DFT results

Within DFT-r2SCAN, YPtSn$_{2}$ in P4/nmm is found to have a mean atoms-in-molecules (AIM) charge on Y of 1.74 e, a mean atoms-in-molecules (AIM) charge on Pt of -1.66 e and a mean atoms-in-molecules (AIM) charge on Sn of -0.04 e.
MnPd$_{6}$Cu in Fm$\bar{3}$m was studied in DFT-r2SCAN, where its mean atoms-in-molecules (AIM) charge on Mn equals 0.99 e, its mean atoms-in-molecules (AIM) charge on Pd equals -0.22 e and its mean atoms-in-molecules (AIM) charge on Cu equals 0.32 e.
Within DFT-r2SCAN, MgGaAl in Pnma is found to have a mean atoms-in-molecules (AIM) charge on Mg of 1.55 e, a mean atoms-in-molecules (AIM) charge on Ga of -2.52 e and a mean atoms-in-molecules (AIM) charge on Al of 0.96 e.
Within r2SCAN+rVV10, C$_{5}$H$_{6}$O$_{3}$ in P2$_{1}$/c is found to have a mean atoms-in-molecules (AIM) charge on C of 0.53 e, a mean atoms-in-molecules (AIM) charge on H of 0.18 e and a mean atoms-in-molecules (AIM) charge on O of -1.24 e.
VO$_{2}$ in Pnma was studied in r2SCAN+U, where its mean atoms-in-molecules (AIM) charge on V equals 2.18 e and its mean atoms-in-molecules (AIM) charge on O equals -1.09 e.
Within r2SCAN+rVV10, C$_{12}$H$_{11}$ClN$_{2}$O in P2$_{1}$ is found to have a mean atoms-in-molecules (AIM) charge on C of 0.16 e, a mean atoms-in-molecules (AIM) charge on H of 0.11 e, a mean atoms-in-molecules (AIM) charge on O of -1.26 e, a mean atoms-in-molecules (AIM) charge on N of -0.78 e and a mean atoms-in-molecules (AIM) charge on Cl of -0.25 e.
Within DFT-r2SCAN, Zr$_{8}$CuAl$_{2}$ in P4/mmm is found to have a mean atoms-in-molecules (AIM) charge on Zr of 0.52 e, a mean atoms-in-molecules (AIM) charge on Cu of -1.82 e and a mean atoms-in-molecules (AIM) charge on Al of -1.15 e.
Within DFT-r2SCAN, Cu$_{5}$AuGe$_{2}$ in I4/mmm is found to have a mean atoms-in-molecules (AIM) charge on Cu of 0.12 e, a mean atoms-in-molecules (AIM) charge on Au of -0.60 e and a mean atoms-in-molecules (AIM) charge on Ge of 0.00 e.
Rb$_{3}$LaDy$_{2}$Te$_{6}$ in C2/m was studied in r2SCAN+rVV10, where its mean atoms-in-molecules (AIM) charge on Rb equals 0.78 e, its mean atoms-in-molecules (AIM) charge on La equals 1.76 e, its mean atoms-in-molecules (AIM) charge on Dy equals 1.80 e and its mean atoms-in-molecules (AIM) charge on Te equals -1.28 e.
Within DFT-r2SCAN, Sr$_{3}$Pd$_{4}$Sn$_{2}$ in C2/m is found to have a mean atoms-in-molecules (AIM) charge on Sr of 1.37 e, a mean atoms-in-molecules (AIM) charge on Pd of -0.92 e and a mean atoms-in-molecules (AIM) charge on Sn of -0.21 e.
Within DFT-r2SCAN, Nb3Pt4Al2 in C2/m is found to have a mean atoms-in-molecules (AIM) charge on Nb of 1.12 e, a mean atoms-in-molecules (AIM) charge on Pt of -1.78 e and a mean atoms-in-molecules (AIM) charge on Al of 1.88 e.
Within DFT-r2SCAN, LaNiGa in Pnma is found to have a mean atoms-in-molecules (AIM) charge on La of 1.23 e, a mean atoms-in-molecules (AIM) charge on Ni of -0.77 e and a mean atoms-in-molecules (AIM) charge on Ga of -0.45 e.
BaHgPuTe3 in P21/m was studied in r2SCAN+rVV10, where its mean atoms-in-molecules (AIM) charge on Ba equals 1.39 e, its mean atoms-in-molecules (AIM) charge on Hg equals -0.08 e, its mean atoms-in-molecules (AIM) charge on Pu equals 1.58 e and its mean atoms-in-molecules (AIM) charge on Te equals -0.96 e.
Within DFT-r2SCAN, NiPtSi in Pnma is found to have a mean atoms-in-molecules (AIM) charge on Ni of -0.05 e, a mean atoms-in-molecules (AIM) charge on Pt of -1.19 e and a mean atoms-in-molecules (AIM) charge on Si of 1.25 e.
BaSrLaWO$_{6}$ in P$\bar{1}$ was studied in r2SCAN+U, where its mean atoms-in-molecules (AIM) charge on Ba equals 1.57 e, its mean atoms-in-molecules (AIM) charge on Sr equals 1.63 e, its mean atoms-in-molecules (AIM) charge on La equals 2.08 e, its mean atoms-in-molecules (AIM) charge on W equals 2.87 e and its mean atoms-in-molecules (AIM) charge on O equals -1.36 e.
Sc$_{4}$Pt$_{2}$Ga$_{5}$ in P2/m was studied in DFT-r2SCAN, where its mean atoms-in-molecules (AIM) charge on Sc equals 1.55 e, its mean atoms-in-molecules (AIM) charge on Pt equals -1.60 e and its mean atoms-in-molecules (AIM) charge on Ga equals -0.60 e.
Within DFT-r2SCAN, Zr$_{3}$NbPd$_{2}$ in P4/mmm is found to have a mean atoms-in-molecules (AIM) charge on Zr of 1.21 e, a mean atoms-in-molecules (AIM) charge on Nb of -0.72 e and a mean atoms-in-molecules (AIM) charge on Pd of -1.46 e.
Rb$_{5}$KF$_{7}$ in Cmcm was studied in DFT-r2SCAN, where its mean atoms-in-molecules (AIM) charge on Rb equals 0.89 e, its mean atoms-in-molecules (AIM) charge on K equals 0.89 e and its mean atoms-in-molecules (AIM) charge on F equals -0.76 e.
Within r2SCAN+rVV10, In$_{3}$Bi$_{2}$ in C2/c is found to have a mean atoms-in-molecules (AIM) charge on In of 0.22 e and a mean atoms-in-molecules (AIM) charge on Bi of -0.32 e.
Within r2SCAN+U, KFeHBP2O9 in P-1 is found to have a mean atoms-in-molecules (AIM) charge on K of 0.89 e, a mean atoms-in-molecules (AIM) charge on Fe of 2.07 e, a mean atoms-in-molecules (AIM) charge on H of 0.62 e, a mean atoms-in-molecules (AIM) charge on B of 2.46 e, a mean atoms-in-molecules (AIM) charge on P of 3.90 e and a mean atoms-in-molecules (AIM) charge on O of -1.54 e.
Within DFT-r2SCAN, Gd$_{2}$Sc$_{2}$Ga$_{2}$O in I4/mmm is found to have a mean atoms-in-molecules (AIM) charge on Gd of 1.40 e, a mean atoms-in-molecules (AIM) charge on Sc of 1.48 e, a mean atoms-in-molecules (AIM) charge on Ga of -2.13 e and a mean atoms-in-molecules (AIM) charge on O of -1.51 e.
Within r2SCAN+rVV10, C$_{4}$H$_{5}$BrN$_{2}$S in Pca2$_{1}$ is found to have a mean atoms-in-molecules (AIM) charge on C of 0.43 e, a mean atoms-in-molecules (AIM) charge on H of 0.30 e, a mean atoms-in-molecules (AIM) charge on N of -1.34 e, a mean atoms-in-molecules (AIM) charge on S of 0.12 e and a mean atoms-in-molecules (AIM) charge on Br of -0.71 e.
K$_{6}$SrI$_{8}$ in Fm$\bar{3}$m was studied in r2SCAN+rVV10, where its mean atoms-in-molecules (AIM) charge on K equals 0.83 e, its mean atoms-in-molecules (AIM) charge on Sr equals 1.54 e and its mean atoms-in-molecules (AIM) charge on I equals -0.81 e.
Within DFT-r2SCAN, Mg4NiGa in I4/mcm is found to have a mean atoms-in-molecules (AIM) charge on Mg of 1.33 e, a mean atoms-in-molecules (AIM) charge on Ni of -3.09 e and a mean atoms-in-molecules (AIM) charge on Ga of -2.22 e.